Calculated properties

Formula & Case & Theory & Remark & O 1s core ionization energy (relative to the vacuum level of the surface with no adsorbate, calibrated using one experimental peak) [eV] & XPS chemical shift of O 1s from the substrate component [eV] \\
\hline
hydroxylated monoclinic HfO2(-111), with 2.3 terminal OH, 2.3 bridging OH and 2.3 H2O per nm² & surface O atom (bonded to 3 Hf, and to Zr of the adsorbate; 1.4 Å below the adsorbate-free surface's top heavy atom) beside the adsorbed product of the step O-H* + Zr(NMe2)4 → O-Zr(NMe2)3* + HNMe2, coverage 0.76 per nm² & PBEsol ΔSCF on r2SCAN+rVV10 geometries & its lab check passed, but had no case like this; the product may have lower forms & 534.83 & -0.06 \\